Computed values

At the PBEsol level, the band of the antisymmetric C-H stretch of CH3 bonded to Al (2 modes per cell) at the reacting site after the step O-SiMe3* + AlMe2(OiPr) → O-AlMe(OiPr)* + SiMe4 (earlier: SiMe3(NMe2) binds at O-H and loses NMe2 as HNMe2) on α-cristobalite SiO2(101) slab bearing 4.9 single silanols (≡Si-OH) per square nanometer of surface (computational cell 1.6 nm² in area) (remark: the product may have lower forms) shows an average bond length for the stretching mode of 1.105 Å.